Crystal & System & Method & Remark & ¹⁷O quadrupole coupling C_Q (eQV_zz/h) [MHz] \\
\hline
amorphous Ga-Zn oxide (Ga:Zn = 5:1) & O atom (bonded to 3 Ga at 1.89 to 1.92 Å) (the lower in coupling of 2 such), defect-free, quenched sample 5 & LAK on r2SCAN geometries & such values missed their lab check; a learned potential made the glass & 4.24 \\